AMSET without the carriers' screening of phonons (r2SCAN's bands fitted to HSE06's, with spin-orbit coupling) predicts that Rh2Sn3S3 [R-3, #148] has a share of polar phonons in the pure crystal's scattering of electrons at 600 K of 91 %, a ratio of the best axis's peak power factor with electrons at 600 K by AMSET to the worst axis's at that doping of 2.4, a peak power factor with electrons at 600 K by AMSET along the best axis of 30.3 μW/(cm K²), a conductivity with 10¹⁹ electrons per cm³ at 600 K by AMSET of 12 S/cm and a mobility with 10¹⁹ electrons per cm³ at 600 K by AMSET of 8 cm²/(V s).